formula  case  theory  remark  out-of-plane polar displacement of cations relative to anions in cation layer 1 [Å]  out-of-plane polar displacement of cations relative to anions in cation layer 2 [Å]  out-of-plane polar displacement of cations relative to anions in cation layer 3 [Å]  out-of-plane polar displacement of cations relative to anions in cation layer 4 [Å]  out-of-plane polar displacement of cations relative to anions in cation layer 5 [Å]  out-of-plane polar displacement of cations relative to anions in cation layer 6 [Å]
short-circuited SrIrO₃(001)/wurtzite Al₀.₆₇Sc₀.₃₃N(0001)/SrIrO₃(001) capacitor with SrO-terminated electrodes  8 cation planes thick, ordered alloy with zigzag chains of the rarer cation, cubic perovskite SrIrO3 strained to fit the film, single domain, polarity named as it started, planes counted from the interface that the polarization points away from  r²SCAN+rVV10  not checked against measurements; the electrode is strained by up to 5.1%; the film didn't stay uniform, so its phase and any polarization are only the starting ones; an electrode reconstructed; an interface reacted  0.18  0.39  0.40  0.39  0.38  0.39
capacitor at V = 0 (film: wurtzite Al₀.₇₅Y₀.₂₅N (0001), both electrodes: NbN (111) with N termination)  8 cation planes thick, ordered alloy with zigzag chains of the rarer cation, rock-salt NbN strained to fit the film, abrupt single-domain model, planes counted from the interface that the polarization points away from  r²SCAN+rVV10  not checked against measurements; the electrode is strained by up to 7.4%; an electrode reconstructed  0.43  0.57  0.56  0.56  0.56  0.56
capacitor at V = 0 (film: wurtzite Al₀.₆₇Sc₀.₃₃N (0001), both electrodes: CoAl (001) with Al termination)  8 cation planes thick, ordered alloy with zigzag chains of the rarer cation, CsCl-type CoAl strained to fit the film, abrupt single-domain model, planes counted from the interface that the polarization points away from  r²SCAN+rVV10  not checked against measurements  0.55  0.53  0.53  0.53  0.53  0.53
a shorted capacitor of wurtzite AlN (0001) between Al-ended CoAl(001) electrodes  8 cation planes thick, CsCl-type CoAl strained to fit the film, abrupt single-domain model, planes counted from the interface that the polarization points away from  r²SCAN+rVV10  not checked against measurements  0.62  0.60  0.60  0.60  0.60  0.60
short-circuited Pt(001)/PbTiO₃(001)/Pt(001) capacitor with a tetragonal P4mm film  17 cation planes thick, ending in TiO2, fcc Pt strained to fit the film, abrupt single-domain model, with Sn in place of all the outermost cations at its top interface, polarized away from the top interface, planes counted from the interface that the polarization points away from  r²SCAN+rVV10  not checked against measurements  0.53  0.48  0.32  0.47  0.34  0.46
a shorted capacitor of wurtzite Al0.67Sc0.33N (0001) between Au(111) electrodes  8 cation planes thick, ordered alloy with zigzag chains of the rarer cation, fcc Au strained to fit the film, abrupt single-domain model, planes counted from the interface that the polarization points away from  r²SCAN+rVV10  not checked against measurements; an electrode reconstructed  0.42  0.47  0.47  0.47  0.47  0.47
wurtzite GaN(0001) sandwiched between short-circuited N-terminated WN(0001) electrodes  8 cation planes thick, NiAs-type WN strained to fit the film, abrupt single-domain model, planes counted from the interface that the polarization points away from  r²SCAN+rVV10  not checked against measurements; an electrode reconstructed  0.65  0.63  0.64  0.64  0.64  0.64
a shorted capacitor of tetragonal (P4mm) BaTiO3 (001) between RuO2-ended SrRuO3(001) electrodes  17 cation planes thick, ending in BaO, cubic perovskite SrRuO3 strained to fit the film, abrupt single-domain model, with La in place of all the outermost cations at its top interface, polarized away from the top interface, planes counted from the interface that the polarization points away from  r²SCAN+rVV10  not checked against measurements  -0.09  0.14  0.13  0.12  0.12  0.13
t-BaTiO₃(001) (space group P4mm) between Ni-terminated NiAl(001) electrodes in short circuit  17 cation planes thick, ending in TiO2, CsCl-type NiAl strained to fit the film, abrupt single-domain model, planes counted from the interface that the polarization points away from  r²SCAN+rVV10  not checked against measurements  0.11  0.08  0.12  0.10  0.12  0.10
short-circuited SrNbO₃(001)/wurtzite AlN(0001)/SrNbO₃(001) capacitor with SrO-terminated electrodes  8 cation planes thick, cubic perovskite SrNbO3 strained to fit the film, abrupt single-domain model, planes counted from the interface that the polarization points away from  r²SCAN+rVV10  not checked against measurements; the electrode is strained by up to 5.7%; an electrode reconstructed  0.59  0.53  0.53  0.53  0.53  0.53
a shorted capacitor of wurtzite AlN (0001) between B-ended ZrB2(0001) electrodes  8 cation planes thick, AlB2-type ZrB2 strained to fit the film, abrupt single-domain model, planes counted from the interface that the polarization points away from  r²SCAN+rVV10  not checked against measurements  0.58  0.61  0.61  0.60  0.60  0.60
short-circuited V(001)/BaTiO₃(001)/V(001) capacitor with a tetragonal P4mm film  16 cation planes thick, ending in TiO2 below and BaO above, bcc V strained to fit the film, abrupt single-domain model, polarized away from the top interface, planes counted from the interface that the polarization points away from  r²SCAN+rVV10  not checked against measurements; the electrode is strained by up to 5.9%  0.54  0.24  0.20  0.19  0.16  0.17
wurtzite-phase Al₀.₆₇Sc₀.₃₃N(0001) layer between two copper (111) contacts held at the same potential  8 cation planes thick, ordered alloy with zigzag chains of the rarer cation, fcc Cu strained to fit the film, abrupt single-domain model, planes counted from the interface that the polarization points away from  r²SCAN+rVV10  not checked against measurements  0.49  0.49  0.50  0.50  0.50  0.50
(111)-oriented polar orthorhombic Hf₀.₅Zr₀.₅O₂ (space group Pca2_1) between short-circuited (0001)-oriented ruthenium electrodes  6 cation planes thick, ordered alloy, hcp Ru strained to fit the film, abrupt single-domain model, polarization counted from cubic fluorite, polarized from bottom to top, with one O vacancy just above cation plane 5 from the bottom (by its place in the cubic fluorite), on a site that is fourfold in the bulk, one per 45 Å², neutral cell, planes counted from the interface that the polarization points away from  r²SCAN+rVV10  not checked against measurements  0.12  0.15  0.14  0.16  0.15  0.46
capacitor at V = 0 (film: wurtzite Al₀.₆₇Sc₀.₃₃N (0001), both electrodes: NbN (111) with N termination)  8 cation planes thick, ordered alloy with zigzag chains of the rarer cation, rock-salt NbN strained to fit the film, abrupt single-domain model, planes counted from the interface that the polarization points away from  r²SCAN+rVV10  not checked against measurements; the electrode is strained by up to 5.0%; an electrode reconstructed  0.44  0.51  0.51  0.51  0.51  0.51
wurtzite-phase Al₀.₆₇Sc₀.₃₃N(0001) layer between two rhodium (110) contacts held at the same potential  8 cation planes thick, ordered alloy with zigzag chains of the rarer cation, fcc Rh strained to fit the film, abrupt single-domain model, planes counted from the interface that the polarization points away from  r²SCAN+rVV10  not checked against measurements; the electrode is strained by up to 5.0%  0.42  0.47  0.47  0.47  0.47  0.47
t-BaTiO₃(001) (space group P4mm) between Ru-terminated RuAl(001) electrodes in short circuit  16 cation planes thick, ending in TiO2 below and BaO above, CsCl-type RuAl strained to fit the film, abrupt single-domain model, polarized toward the top interface, planes counted from the interface that the polarization points away from  r²SCAN+rVV10  not checked against measurements; the electrode is strained by up to 5.9%  0.04  0.07  0.09  0.07  0.09  0.07
wurtzite GaN(0001) sandwiched between short-circuited Ti(0001) electrodes  8 cation planes thick, hcp Ti strained to fit the film, single domain, planes counted from the interface that the polarization points away from  r²SCAN+rVV10  not checked against measurements; an electrode reconstructed; an interface reacted  1.97  0.65  0.65  0.66  0.65  0.66
capacitor at V = 0 (film: wurtzite Al₀.₇₅Y₀.₂₅N (0001), both electrodes: TaN (111) with Ta termination)  8 cation planes thick, ordered alloy with zigzag chains of the rarer cation, rock-salt TaN strained to fit the film, abrupt single-domain model, planes counted from the interface that the polarization points away from  r²SCAN+rVV10  not checked against measurements; the electrode is strained by up to 7.8%; an electrode reconstructed  0.57  0.59  0.58  0.57  0.57  0.58
capacitor at V = 0 (film: wurtzite AlN (0001), both electrodes: NbN (111) with Nb termination)  8 cation planes thick, rock-salt NbN strained to fit the film, abrupt single-domain model, planes counted from the interface that the polarization points away from  r²SCAN+rVV10  not checked against measurements; an electrode reconstructed  0.54  0.58  0.58  0.58  0.58  0.58
WN/o-Hf₀.₅Zr₀.₅O₂/WN stack in short circuit ((111)-oriented Pca2_1 film, N-terminated (0001) electrodes)  6 cation planes thick, ordered alloy, NiAs-type WN strained to fit the film, abrupt single-domain model, polarization counted from cubic fluorite, planes counted from the interface that the polarization points away from  r²SCAN+rVV10  not checked against measurements; an electrode reconstructed  0.16  0.19  0.19  0.19  0.19  0.28
shorted TiN/PbTiO₃/TiN ferroelectric capacitor (tetragonal P4mm film, all layers (001)-oriented)  17 cation planes thick, ending in PbO, rock-salt TiN strained to fit the film, abrupt single-domain model, planes counted from the interface that the polarization points away from  r²SCAN+rVV10  not checked against measurements; the electrode is strained by up to 8.1%  0.63  0.39  0.53  0.36  0.49  0.35
short-circuited SrNbO₃(001)/wurtzite Al₀.₆₇Sc₀.₃₃N(0001)/SrNbO₃(001) capacitor with SrO-terminated electrodes  8 cation planes thick, ordered alloy with zigzag chains of the rarer cation, cubic perovskite SrNbO3 strained to fit the film, abrupt single-domain model, planes counted from the interface that the polarization points away from  r²SCAN+rVV10  not checked against measurements; an electrode reconstructed  0.46  0.38  0.38  0.38  0.38  0.37
polar orthorhombic ZrO₂(111) thin film (space group Pca2_1) with silicon-terminated NiSi₂(111) top and bottom electrodes shorted together  6 cation planes thick, fluorite-type NiSi2 strained to fit the film, abrupt single-domain model, polarization counted from cubic fluorite, planes counted from the interface that the polarization points away from  r²SCAN+rVV10  not checked against measurements; the electrode is strained by up to 5.6%  0.16  0.20  0.19  0.19  0.19  0.23